DFT results

When O incorporated on the N sublattice adjacent to Zr incorporated on the Al sublattice (ON–ZrAl) in Al1 N1 (charge +1, spin 1/2, about Cs symmetry, nucleus: Al with 4 N at 1.87 to 1.90 Å, 3.3 Å from the atom with the most spin) is calculated with HSE06 (remark: the isotropic part lacks core polarization), the principal ²⁷Al hyperfine value (smallest in size) is 17.5 MHz, the principal ²⁷Al hyperfine value (middle in size) is 18.2 MHz and the principal ²⁷Al hyperfine value (largest in size) is 22.3 MHz.